First-principles data

crystal	symmetry	functional	result
AlCo₂ (112̄0)	P3̄m1	r2SCAN	surface energy γ 2.26 J m-2
MgCu₂SiTe₄	I4̄2m	HSE06	optical birefringence at a wavelength of 248 nm based on the HSE06 electronic structure 0.496; HSE06 refractive index at 248 nm 2.74